| Formula | Space group | System | Functional | Result |
|---|---|---|---|---|
| orthorhombic La<sub>5</sub>Ir<sub>2</sub>Sb | Fmmm, #69 | In replacing Sb (In<sub>Sb</sub>), 1/4 substitution | PBEsol | density of states within about 0.4 eV of the Fermi level 0.945 states/eV per atom |
| tetragonal Ni<sub>3</sub>AuZn<sub>2</sub> | P4/mmm, #123 | - | PBEsol | formation energy -0.16 eV/atom |